DFT results

Formula	Space group	Case	Theory	Remark	Result
BiSbSe3	C2/m	-	PBE+D3(BJ)	-	a-axis length 14.57 Å; lattice constant b 3.993 Å; cell parameter along the c axis 9.167 Å; ρ 7.082 g/cm3; average nearest-neighbour interatomic distance 2.710 Å; ∠(a, c) of the conventional cell 93.74 degrees
Ga3PAs2	Pmn21	(100) surface, 7.9 Å film	HSE06@PBE	-	calculated VBM–CBM gap 1.7 eV
Bi4Te3Se3	-	neutral point defect V_Te (3-fold site) in a sheet, 20-atom supercell	PBE	doubtful	ionisation energy 5.0 eV
δ-AuSn	-	(10-10) facet, slab thickness = 15.0 Å	PBEsol	-	surface energy per unit area 0.7 J/m2
CuGaAsCl	Cc, no. 9	(010) facet, slab thickness = 7.9 Å	PBE	-	surface energy per unit area 0.2 J/m2
In4GaBi5	I-4m2	(100) surface, 9.6 Å film	PBE	-	ionisation energy 4.1 eV
1T-SnSe2	-	free-standing 2D crystal, 1-layer	rev-vdW-DF2	-	directionally averaged hole effective mass (harmonic mean) 0.364 m₀
Ba2CaF6	P-3m1, no. 164	(11-20) facet, slab thickness = 8.5 Å	HSE06@PBE	-	calculated smallest valence-to-conduction band gap at the same k-point 7.543 eV
Ta2Mo2S7Te	Cm, no. 8	point defect As_S (site 1 of 7), 7.14% As doping	LDA	-	electronic density of states near the Fermi level (within about 0.4 eV) 0.481 states/eV per atom
Zr2In2CN3	P4/mmm, no. 123	-	PBEsol	doubtful: the cell and its end members may not have kept one structure	formation energy referenced to the Pm-3m phases of In4CN3 and Zr4CN3 103.0 meV/atom
tetragonal ZrOS	P4/nmm	(100) surface, 3.6 Å film	HSE06@PBE	-	calculated smallest valence-to-conduction band gap at the same k-point 3.632 eV
LaCeO2Te	I4mm, no. 107	-	PBE	-	magnetic moment per atom 0.2 μB/atom